Calculated properties

Q: What does one-shot HSE06 on r²SCAN+rVV10 orbitals and geometries give for a free-standing (110) film of 10 cation layers cut from anatase (I41/amd) TiO2 (bare) (remark: not checked against measurements)?
A: The surface energy (mean of both faces) is 1.21 J/m^2.

Task: estimate the HSE06 on r²SCAN+rVV10 geometries result for a free-standing (111) slab of nonpolar orthorhombic (Pbcn) Hf₀.₅Zr₀.₅O₂ with 3 cation layers (indexing cell: 4.9 × 5.7 × 5.2 Å, cation order: alternating Hf/Zr planes, adsorbates: none) (remark: not checked against measurements; it may have no barrier to the lower form; only metastable).
Answer: surface energy (mean of both faces) 1.27 J/m^2, ΔE_tot w.r.t. the bulk P21/c phase 725.6 meV per cation and abs. face-to-face vacuum-level offset 0.10 eV

Q: What does r²SCAN+rVV10 give for a slab model of the monoclinic HfO₂ (110) surface (P21/c, free-standing, 8 cation layers) (3 O replaced by NH on each surface per 38 Å² cell) (remark: not checked against measurements)?
A: The surface energy (mean of both faces, relative to the crystal and free NH3 and H2O at 0 K) is 3.37 J/m^2, the total energy referenced to the monoclinic (P21/c) bulk crystal and isolated NH₃ and H₂O at T = 0 K is 995.3 meV per cation and the formation energy per NH replacing one O of the pristine slab, using NH₃ and producing H₂O (negative if favorable) is 1.157 eV.

Task: estimate the one-shot HSE06 on r²SCAN+rVV10 orbitals and geometries result for a free-standing (111) slab of cubic (Fm-3m) ZrO₂ with 5 cation layers (at +1.5% biaxial strain, bare, held to its symmetry) (remark: not checked against measurements; keeps its phase only while its symmetry is held).
Answer: surface energy (mean of both faces, relative to the equally strained crystal) 1.10 J/m^2 and energy above the unstrained bulk P21/c phase 509.9 meV per cation

Task: estimate the optB88-vdW//rev-vdW-DF2 result for Si3 Ti5 (101̄0) (space group P6₃/mcm, #193) (outer planes as cut: Ti2Si2/Ti2/Ti2/Si2 at depths of 0.0/1.6/2.2/2.5 Å) (remark: not checked against measurements).
Answer: surface energy (at mid-range chemical potentials) 2.29 J/m^2

Q: What does HSE06 on r²SCAN+rVV10 geometries give for the 4-cation-layer free-standing (101̄0) slab of hexagonal wurtzite AlN (P63mc) (clean slab) (remark: not checked against measurements)?
A: The surface energy (mean of both faces) is 2.36 J/m^2, the relative energy (bulk P63mc wurtzite taken as zero) is 566.6 meV per cation and the abs. face-to-face vacuum-level offset is 0.01 eV.

Task: estimate the RPBE//rev-vdW-DF2 result for Ni2 Si1 (100) (space group Pnma, #62) (outer planes as cut: Ni/Ni/Ni/Si at depths of 0.0/0.4/1.1/1.3 Å, axes: 5.0 × 3.7 × 7.0 Å) (remark: not checked against measurements).
Answer: surface energy (at mid-range chemical potentials) 1.75 J/m^2

Q: What does r²SCAN+rVV10 give for a free-standing (01-12) film of 8 cation layers cut from α (corundum, R-3c) Al2O3 (indexed on a 4.8 × 4.8 × 13.0 Å cell, with 1 H2O taken up on each face per 24 Å² cell) (remark: this method missed its lab check)?
A: The surface energy (mean of both faces, relative to the crystal and free H2O at 0 K) is 1.01 J/m^2 and the ΔE per adsorbed H₂O with respect to the clean film (negative when adsorption is favored) is -1.786 eV.

Task: estimate the r²SCAN+rVV10//rev-vdW-DF2 result for Ni1 Si1 (111) (space group Pnma, #62) (outer planes as cut: Si/Ni/Ni/Si at depths of 0.0/0.7/1.0/1.7 Å, axes: 5.2 × 3.4 × 5.6 Å) (remark: not checked against measurements; the surface reconstructs far from this termination).
Answer: surface energy 2.17 J/m^2

Q: What does one-shot HSE06 on r²SCAN+rVV10 orbitals and geometries give for a free-standing (100) film of 2 cation layers cut from body-centred tetragonal (P42/mnm) ZnO (indexed on a 5.5 × 5.5 × 3.3 Å cell, bare) (remark: not checked against measurements)?
A: The surface energy (mean of both faces) is 0.60 J/m^2, the relative energy (bulk P63mc wurtzite taken as zero) is 388.4 meV per cation and the energy of the crystal that it was cut from relative to the bulk wurtzite (P63mc) phase is 50.7 meV per cation.

Task: estimate the RPBE on rescaled PBEsol geometries result for the (332) surface of Pb (space group Fm-3m) (unreconstructed, vicinal to (111)) (remark: not checked against measurements).
Answer: surface energy 0.22 J/m^2
As measured, Pb (fcc, Fm-3m) has a mean surface energy of 0.61 J/m² (value for 0 K).

Task: estimate the rev-vdW-DF2 result for Al1 Rh1 (110) (space group Pm3̄m, #221) (remark: not checked against measurements).
Answer: surface energy 1.97 J/m^2